Simulation summary

Calculations on a Zn atom (with a share of the trapped electrons; neighbours O at 1.93, 1.98 and 2.08 Å; nearest metal Zn at 2.43 Å; 1.8 Å from the defect) at an O vacancy (charge 0; the missing O was bonded to 1 Ga and 3 Zn; nearest metals Zn at 1.4 Å, Zn at 1.8 Å, Zn at 1.8 Å, Ga at 3.2 Å and Zn at 3.2 Å) in amorphous GaZnO_x (Ga/Zn = 1/2) with LAK ΔSCF on r2SCAN geometries (remark: not checked against measurements; a learned potential made the glass; includes a lasting rearrangement of the glass) yield a core-level Zn 2p binding-energy shift (relative to its element's mean in the defect-free film) of -0.09 eV.

Calculations on the metal atom (of those within 4 Å) whose 1s level changes most at an O vacancy (charge +2) in amorphous GaZnO_x (Ga/Zn = 1/1) with r2SCAN ΔSCF (remark: not checked against measurements; a learned potential made the glass; without the cell's charged background, about 0.2 eV higher per unit of positive charge; most sites include a lasting rearrangement of the glass) yield a core-level Zn 2p binding-energy shift (relative to its element's mean in the defect-free film, mean over 27 sites where that is Zn) of 0.50 eV, a core-level Zn 2p binding-energy shift (relative to its element's mean in the defect-free film, lowest of 27 sites where that is Zn) of -0.59 eV, a core-level Zn 2p binding-energy shift (relative to its element's mean in the defect-free film, highest of 27 sites where that is Zn) of 1.33 eV, a core-level Zn 2p binding-energy shift (relative to its element's mean in the defect-free film, mean over the 7 sites where it's bonded to 3 O) of 0.87 eV and a core-level Zn 2p binding-energy shift (relative to its element's mean in the defect-free film, mean over the 20 sites where it's bonded to 4 O) of 0.37 eV.

Calculations on a Zn atom (neighbours O at 1.92, 1.94 and 2.01 Å; H at 1.70 Å; nearest metal Zn at 2.70 Å; 1.7 Å from the defect) at an O vacancy holding one H (charge +1; as H on metal; the missing O was bonded to 2 In and 2 Zn; nearest metals Zn at 1.9 Å, Zn at 2.2 Å, In at 2.4 Å, In at 2.4 Å and Zn at 3.1 Å) in amorphous InZnO_x (In/Zn = 1/3) with LAK ΔSCF on r2SCAN geometries (remark: not checked against measurements; a learned potential made the glass; without the cell's charged background, about 0.2 eV higher per unit of positive charge) yield a core-level Zn 2p binding-energy shift (relative to its element's mean in the defect-free film) of 0.53 eV.

With r2SCAN ΔSCF, we obtain for a Zn atom (neighbours O at 1.94, 1.99, 2.00 and 2.02 Å; nearest metal Zn at 3.04 Å; 2.17 Å from the defect) at an O vacancy (charge +2; the missing O was bonded to 2 Ga and 2 Zn; nearest metals Ga at 2.1 Å, Zn at 2.2 Å, Zn at 2.3 Å, Ga at 2.4 Å and In at 3.4 Å) in amorphous InGaZnO4 (cooled at 3 K/ps) (remark: not checked against measurements; a learned potential made the glass; without the cell's charged background, about 0.2 eV higher per unit of positive charge) a core-level Zn 2p binding-energy shift (relative to its element's mean in the defect-free film) of 0.22 eV.